Within PBEsol on r²SCAN+rVV10 geometries, a freestanding ZrO₂ membrane with (001) faces and 6 cation layers, derived from the polar oIII polymorph (Pca2_1) (polar direction c, O → 2 Cl exchanges at a density of 1 per 27 Å² per surface, face signs follow the as-cut polarization) (remark: not checked against measurements; the film left that phase as it relaxed, and what it became depends on the search) is found to have a surface excess energy per unit area, averaged over the top and bottom surfaces and referenced to the crystal and free HCl and H₂O at 0 K of 0.882 J m-2, a ΔE vs. bulk m-phase (P21/c) and free HCl and H₂O at 0 K of 297.1 meV per cation and a vacuum level step across the film (positive-polarization side minus negative-polarization side) of -0.01 eV.
a substrate-free ultrathin HfO₂ film (polar orthorhombic Pmn21 parent phase, (101) orientation, 2 cation layers) (Miller indices based on a 3.4 × 5.1 × 3.8 Å unit cell, unpassivated, surfaces named according to the polarization before relaxation) was studied in one-shot HSE06 on r²SCAN+rVV10 orbitals and geometries (remark: not checked against measurements; the film left that phase as it relaxed, and what it became depends on the search), where its slab energy in excess of the bulk crystal divided by the total area of both surfaces equals 1.173 J m-2 and its energy with respect to the bulk monoclinic (P21/c) phase equals 1092.7 meV per cation.
Within r²SCAN+rVV10, a freestanding Hf₀.₅Zr₀.₅O₂ membrane with (111) faces and 5 cation layers, derived from the polar oIII polymorph (Pca2_1) (spontaneous polarization along c, Hf and Zr on alternating atomic planes, substitutional NH on O sites at 2 per 45 Å² of each surface) (remark: not checked against measurements; includes the effect of the field from its faces' net charge) is found to have a surface excess energy per unit area, averaged over the top and bottom surfaces and referenced to the crystal and free NH₃ and H₂O at 0 K of 2.349 J m-2, a ΔE vs. bulk m-phase (P21/c) and free NH₃ and H₂O at 0 K of 704.0 meV per cation and a reaction energy ΔE per replacement of O with NH on the pristine film, consuming NH₃ and releasing H₂O (negative if favourable) of 0.972 eV.